Simulation summary

BaZrTeO6 (P312) was studied in r2SCAN+rVV10, where its shear modulus equals 38 GPa and its Young's modulus equals 101 GPa.
Within PBEsol, Mo₄N₃ (Imm2) is found to have a shear modulus of 194 GPa and a Young's modulus of 494 GPa.
Ca₄MgFe₈O₁₇ (P1) was studied in r2SCAN+U+rVV10, where its shear modulus equals 67 GPa and its Young's modulus equals 176 GPa.
Within r2SCAN, ZrTi4Be5 (P4/mmm) is found to have a shear modulus of 80 GPa and a Young's modulus of 198 GPa.
Within r2SCAN, Gd8Lu7YO24 (P-1) is found to have a shear modulus of 72 GPa and a Young's modulus of 188 GPa.
Zr15SnO32 (P1) was studied in r2SCAN, where its shear modulus equals 86 GPa and its Young's modulus equals 225 GPa.
Within r2SCAN+rVV10, Bi₅Ga₂O₁₂ (C2/m) is found to have a shear modulus of 47 GPa and a Young's modulus of 128 GPa.
K2NiF4-type Sr₂CrO₄ was studied in r2SCAN, where its shear modulus equals 84 GPa and its Young's modulus equals 212 GPa.
Within r2SCAN, Lu₂NiIn₂Sn₄ (Cmmm) is found to have a shear modulus of 41 GPa and a Young's modulus of 102 GPa.
Within r2SCAN+rVV10, Fe₂Ni₃ (I4/mmm) is found to have a shear modulus of 93 GPa and a Young's modulus of 242 GPa.
Within r2SCAN, indium vanadate (P-1) is found to have a shear modulus of 40 GPa and a Young's modulus of 105 GPa.
Fe₄Co₅ (I4/mmm) was studied in PBEsol, where its shear modulus equals 103 GPa and its Young's modulus equals 268 GPa.
Rb₂(OH)Br (P2₁/m) was studied in r2SCAN+rVV10, where its shear modulus equals 8 GPa and its Young's modulus equals 21 GPa.
LaPdSbO₆ (P312) was studied in r2SCAN, where its shear modulus equals 55 GPa and its Young's modulus equals 146 GPa.
Within r2SCAN, ZnHfO3 (R3c) is found to have a shear modulus of 83 GPa and a Young's modulus of 217 GPa.
Within r2SCAN+rVV10, AgCu₂SbTe₄ (I-42m) is found to have a shear modulus of 18 GPa and a Young's modulus of 48 GPa.
Ta₃WMoAs₄ (Cm) was studied in r2SCAN, where its shear modulus equals 86 GPa and its Young's modulus equals 217 GPa.
Within r2SCAN, ZrReP (Pnma) is found to have a shear modulus of 115 GPa and a Young's modulus of 295 GPa.
Within r2SCAN+rVV10, Er₄SiSe₃ (I4/mmm) is found to have a shear modulus of 56 GPa and a Young's modulus of 138 GPa.
MgNi6Si4 (R-3m) was studied in r2SCAN, where its shear modulus equals 50 GPa and its Young's modulus equals 138 GPa.
SrAg (Pnma) was studied in r2SCAN, where its shear modulus equals 15 GPa and its Young's modulus equals 39 GPa.
In₂SnBi₂ (C2/m) was studied in r2SCAN+rVV10, where its shear modulus equals 8 GPa and its Young's modulus equals 22 GPa.
InGaO₃ (R-3) was studied in r2SCAN, where its shear modulus equals 81 GPa and its Young's modulus equals 214 GPa.
Ho2NiSi3 (Fmmm) was studied in r2SCAN, where its shear modulus equals 81 GPa and its Young's modulus equals 198 GPa.
PrIr₃B₂ (P6/mmm) was studied in r2SCAN, where its shear modulus equals 74 GPa and its Young's modulus equals 199 GPa.
TiCu₆Zn (C2/m) was studied in r2SCAN+rVV10, where its shear modulus equals 58 GPa and its Young's modulus equals 155 GPa.
Within r2SCAN, Ti₂Ga₅ (Cmcm) is found to have a shear modulus of 69 GPa and a Young's modulus of 172 GPa.
Ca₃Ga₂O₆ (Pmc2₁) was studied in r2SCAN, where its shear modulus equals 46 GPa and its Young's modulus equals 123 GPa.
Gd₂BeSi₃ (Fmmm) was studied in r2SCAN, where its shear modulus equals 79 GPa and its Young's modulus equals 186 GPa.
Within r2SCAN+U, SrCa₂V₂O₈ (R-3) is found to have a shear modulus of 43 GPa and a Young's modulus of 112 GPa.
Within r2SCAN, NaMgSb (P4/nmm) is found to have a shear modulus of 18 GPa and a Young's modulus of 44 GPa.
Within PBEsol, YSn₂ (Cmcm) is found to have a shear modulus of 42 GPa and a Young's modulus of 104 GPa.